Simulation summary

Pt₂In₃Sn (R3m, rhombohedral), silver substitutional on indium (site 1 of 3), dopant: Ag, 8.33% | LDA (remark: doubtful: the k-mesh, or the interpolation on it, may be too coarse) | near-Fermi-level density of states (DOS, window half-width ≈ 0.4 eV): 0.412 states/eV per atom
HfMoN₂(112̄0) surface (P6̄m2, hexagonal), 4.4 Å thick layer | PBE | near-Fermi-level density of states (DOS, window half-width ≈ 0.2 eV): 0.668 states/eV per atom
Fe2CoPt (Immm), (010) surface, 6.4 Å film | EAM (force field) | E_surf: 2.3 J/m²
NaYbS₂(112̄0) surface (R3̄m, rhombohedral), 7.7 Å thick layer | r2SCAN | E_surf: 0.9 J/m²
Co₃Cu(111) surface (Pm3̄m, cubic), 8.2 Å thick layer | PBE | calculated band gap: 0.0 eV
TiNbCo3Al3 (R-3m), Ni substituting for Co, 1 in 12 | vdW-DF-C09 (remark: doubtful) | total spin magnetic moment of the cell: 0.194 μB
Co, thin (0001)-oriented layer, ~8 Å thick, outermost Co replaced by Fe | RPBE | near-Fermi-level density of states (DOS, window half-width ≈ 0.2 eV): 1.060 states/eV per atom | near-EF spin polarization: -61.41 % | maximum spin magnetic moment on a single atom: 2.685 μB
PtSn4 (Ccce), (001) surface, 12.8 Å film | PBEsol | near-Fermi-level density of states (DOS, window half-width ≈ 0.2 eV): 0.475 states/eV per atom
ordered Sn₀.₅Si₀.₅O₂ (Cmmm, orthorhombic), fluorine substitutional on oxygen (3-fold site), 1/16 substitution | PBE | substitution energy: 1.3 eV
Ti₃Sn₃N₈ (P6̄, hexagonal), carbon substitutional on nitrogen (next to 3 Ti), dopant: C, 6.25% | HSEsol (remark: doubtful) | calculated widest DOS gap near the Fermi level EF: 1.539 eV
GeSi₂O₆ (C2, monoclinic), aluminum substitutional on germanium, 1/4 substitution | LDA (remark: doubtful) | total spin magnetic moment of the cell: 0.000 μB | maximum spin magnetic moment on a single atom: 0.000 μB
Mg3Sn (P63/mmc), (0001) surface, 10.3 Å film | r2SCAN | workfunction: 3.7 eV